Simulation summary

formula & space group & system & theory & remark & result \\
\hline
Mn-Fe-Co-Ni compound MnFe₂CoNi₁₂ & R3̄m & - & PET-OMat-S (machine-learned potential) & - & volume 11.0 Å³ per atom \\
Ti₂NbN₃ (titanium niobium nitride) & I4/mmm & under biaxial strain of +2.4% in the (001) plane & DFT-PBEsol & - & strain normal to the (001) plane -0.918 % \\
Ti-Mo-Ir compound Ti₅MoIr₆ & Pm & under biaxial strain of +0.75% in the (010) plane & PET-OMAD-S (machine-learned potential) & - & volume 14.8 Å³ per atom \\
TaVMoO₈ (tantalum vanadium molybdenum oxide) & Cm & -1% strain applied along the [001] axis & DFT (r2SCAN) & - & lattice constant a 19.93 Å; lattice constant b 3.739 Å; lattice constant c 3.918 Å; density 5.186 g/cm³; mean distance to the nearest neighbour 1.782 Å; shortest distance from V to its first shell of neighbours 1.593 Å \\
beta′-CdAg & - & - & DFT-PBE & - & density of states within about 0.2 eV of the Fermi level 0.263 states/eV per atom; mean Fermi velocity 14.41 10⁵ m/s; shear modulus (Hill average) 17.12 GPa; Young's modulus (Hill average) 47.75 GPa; elastic constant C11 78.65 GPa; elastic constant C12 73.83 GPa \\
HfSnO₄ (hafnium tin oxide) & P4̄m2 & - & DFT-PBE & without LO-TO splitting & top optical phonon 669 cm⁻¹ \\
Pt3NiGe2Si2 & Pm & - & SevenNet-0 (machine-learned potential) & - & lowest optical phonon at the zone centre (negative if imaginary) 45.00 cm⁻¹ \\
Li₂SiWO₆ & P4/m & - & PET-MAD-S 1.6 (machine-learned potential) & - & lowest optical phonon at the zone centre (negative if imaginary) -206.7 cm⁻¹ \\
In₂Ga₃AsN₄ & P1 & +2.4% strain applied along the [001] axis & DFT (r2SCAN) & - & hole mass (harmonic mean over directions) 0.171 m_e \\
HfTaTe₄ (hafnium tantalum telluride) & - & freestanding sheet, isotropic in-plane strain of +2% & vdW-DF2 & - & density of states within about 0.2 eV of the Fermi level 0.544 states/eV per atom \\
In₂GaP₃ (indium gallium phosphide) & Cm & ordered variant in Cm & MACE-MPA-0 (machine-learned potential) & - & bulk modulus 70 GPa \\
GeSi₅C₆ & P3m1 & - & PET-OMAD-S+D3(BJ) (machine-learned potential) & - & volume 10.4 Å³ per atom \\
Ta-Rh-Co compound TaRhCo₂ & P4/mmm & - & PET-OMat-S (machine-learned potential) & - & shear modulus (Hill average) 134.3 GPa; Young's modulus (Hill average) 339.4 GPa; elastic constant C11 366.4 GPa; elastic constant C12 196.5 GPa; elastic constant C13 171.6 GPa; elastic constant C33 344.5 GPa \\
ordered GeZr₀.₅Ti₀.₅O₃ & I4mm & - & DFT-PBE & - & hole mass (harmonic mean over directions) 0.736 m_e \\
Ga₂Se₂Te & R3m & - & MACE-MPA-0 (machine-learned potential) & doubtful: it includes the strain energy of another functional's geometry & energy of formation -0.36 eV per atom \\
LuScTa₂O₈ (lutetium scandium tantalum oxide) & C2 & - & r2SCAN+rVV10 & doubtful & mean electron mass 2.06 electron masses \\